SmH2 (Fm-3m), (111) surface, 9.4 Å film
functional: DFT-PBEsol
surface energy: 0.66 J/m²

Ba2HfO4 (I4/mmm, #139), (001) surface plane, slab thickness = 13.3 Å
functional: DFT-r2SCAN
surface energy: 0.59 J/m²